Simulation summary

| crystal | case | theory | remark | areal density of contacts between scandium in the film and tantalum in the electrode [per nm²] | shortest contact distance between film Sc and electrode Ta atoms [angstrom] | mean interfacial bond length between film Sc and electrode Ta [angstrom] |
|---|---|---|---|---|---|---|
| wurtzite Al$_{0.67}$Sc$_{0.33}$N(0001) film sandwiched between two Ta(111) electrodes under short-circuit boundary conditions | 8 cation planes thick, ordered alloy with zigzag chains of the rarer cation, bcc Ta strained to fit the film, single domain, at the interface that the polarization points toward | r2SCAN+rVV10 | not checked against measurements; the electrode is strained by up to 5.3%; an electrode reconstructed; an interface reacted | 18.1 | 2.68 | 3.49 |